DFT results

Co₂La₂Mg [Cmmm], -1.2% uniaxial strain parallel to [001] / DFT (r2SCAN) / total magnetic moment per atom 0.39 Bohr magnetons per atom